Simulation summary

The (100) surface of SrMg2SnSi (I4mm) (6.9 Å film) was studied in HSE06, where its workfunction equals 3.7 eV.
Within LDA, the (101) surface of RuCuAl4 (P4/mmm) (10.0 Å film) is found to have a workfunction of 4.5 eV.
Within HSE06, a (010) film of Ba2Ag2Sn (about 13 Å thick (on the ordered crystal's own axes)) is found to have a workfunction of 2.8 eV.
The (101) surface of Au2SiTe4 (I-42m) (10.4 Å film) was studied in HSE06, where its workfunction equals 5.2 eV.
a NiCuAl2(11-20) slab (#160) (5.5 Å thick film) was studied in r2SCAN, where its workfunction equals 4.5 eV.
Within HSE06, a (010) film of Ca2AlSi (about 11 Å thick (on the ordered crystal's own axes), with Sr for the outermost Ca) is found to have a workfunction of 3.1 eV.
A (110) slab of RuCo2Al (ca. 8 Å thick, outermost aluminum exchanged for titanium) was studied in r2SCAN (remark: doubtful), where its workfunction equals 4.6 eV.
Within HSE03, a (100) slab of Y2HfGa2 (approximately 14 Å thick, indexed in the ordered unit cell, with Pb on the outermost Ga sites) is found to have a workfunction of 3.5 eV.